r²SCAN with the RPA's correction gives the neutral O vacancy (VO) in Mg$_{21}$Ti$_6$O$_{26}$ (Fm$\bar{3}$m, cubic) a V_O formation energy (RPA-corrected) of 7.10 eV.
r²SCAN with the RPA's correction predicts that the neutral O vacancy (VO) in Al(SO$_4$)F (P$\bar{1}$, triclinic) has a V_O formation energy (RPA-corrected) of 3.21 eV.
r²SCAN with the RPA's correction gives the neutral O vacancy (VO) in CaPb$_2$MgO$_6$ (R3, rhombohedral) a V_O formation energy (RPA-corrected) of 2.73 eV.
r²SCAN with the RPA's correction predicts that the neutral O vacancy (VO) in cubic perovskite BaZrO$_3$ has a V_O formation energy (RPA-corrected) of 7.16 eV.
r²SCAN with the RPA's correction gives the neutral O vacancy (VO) in Sr$_2$BiAlO$_6$ (Fm$\bar{3}$m, cubic) a V_O formation energy (RPA-corrected) of 1.79 eV.
r²SCAN with the RPA's correction gives a neutral O vacancy in Ba2HfZrO6 (Fm-3m) a V_O formation energy (RPA-corrected) of 7.21 eV.
r²SCAN with the RPA's correction predicts that a neutral O vacancy in TaSbO5 (Cc) has a V_O formation energy (RPA-corrected) of 2.89 eV.
r²SCAN with the RPA's correction gives the neutral O vacancy (VO) in defect pyrochlore CsTaTeO$_6$ (Imma, orthorhombic) a V_O formation energy (RPA-corrected) of 2.64 eV.
r²SCAN with the RPA's correction gives the neutral O vacancy (VO) in InSiAsO$_6$ (P312, trigonal) a V_O formation energy (RPA-corrected) of 4.85 eV.
r²SCAN with the RPA's correction gives a neutral O vacancy in Li2Sc2W3TeO16 (P2) a V_O formation energy (RPA-corrected) of 2.36 eV.
r²SCAN with the RPA's correction predicts that the neutral O vacancy (VO) in Ta$_2$TeO$_8$ (P2$_1$/c, monoclinic) has a V_O formation energy (RPA-corrected) of 2.53 eV.
r²SCAN with the RPA's correction predicts that the neutral O vacancy (VO) in ordered Mg$_{0.5}$Zn$_{0.5}$O (I4$_1$/amd, tetragonal) has a V_O formation energy (RPA-corrected) of 5.92 eV.